Simulation summary

Compound  Symmetry  Functional  avg. Im ε_inter for λ from 800 to 2500 nm
NbWPt14  P4/mmm  r²SCAN  73
CuAu₅In₂  Pbam, orthorhombic  r²SCAN  36
PaMnFeP₂  I4̄m2, tetragonal  r²SCAN  17
Ag₃Sc₃AlSe₈  R3̄m, rhombohedral  r²SCAN  2.0
HfTa₅C₄  C2/m, monoclinic  r²SCAN  31
MoPd3  I4/mmm  r²SCAN  42
Ti₆AlC₄  Cmcm, orthorhombic  r²SCAN  25
MgAu2Zn  P63/mmc  r²SCAN  30
Sc₄MoSi₃  I4/mcm, tetragonal  r²SCAN  29
ZrRh₅In₄  P4/mmm, tetragonal  r²SCAN  28
Sc2Ru5AlSi2  P4/mbm  r²SCAN  20
Pt₃Ag  Cmmm, orthorhombic  r²SCAN  45
Mn₄Ir₂GaSi  P4̄m2, tetragonal  r²SCAN  25
NP-LaPtSn  -  r²SCAN  25
TaNiCu  P-6m2  r²SCAN  22
Ca₃Cu₇Si₄  C2/m, monoclinic  r²SCAN  24